Computed values

- aluminium nitride (AlN), Ge_Al–V_N complex, charge +1, spin 1/2, about Cs symmetry, nucleus: Al with 4 N at 1.88 to 1.90 Å, 6.17 Å from the atom with the most spin, mean of 2 alike: PBEsol on HSE06 geometries (remark: the isotropic part lacks core polarization) a_iso(²⁷Al) 11.6 MHz, ²⁷Al anisotropic hyperfine constant b (A∥ = a + 2b) 1.32 MHz